{"formula": "Si dangling bond (backed by two Si and one Ge) with added OH near the interface of SiO2 on Si0.5Ge0.5(001) strained to Si", "case": "depth in Si0.5Ge0.5 = 0.8 Å, relative to interface 2", "xc": "HISS", "remark": "one site in one model; shallow levels aren't counted; a lower structure may be missing; its depth differs with its charge", "charge state stable throughout the band gap of Si0.5Ge0.5 [e]": 0.00}
{"formula": "Si dangling bond (backed by one Ge, one O and one Si) with added O near the interface of HfO2/SiO2 on Si0.5Ge0.5(001) strained to Si", "case": "0.6 Å into the Si0.5Ge0.5 from interface 1, its upper (001) face against SiO2", "xc": "HISS", "remark": "one site in one model; shallow levels aren't counted; a lower structure may be missing; the passivant also bonds to other atoms", "charge state stable throughout the band gap of Si0.5Ge0.5 [e]": -1}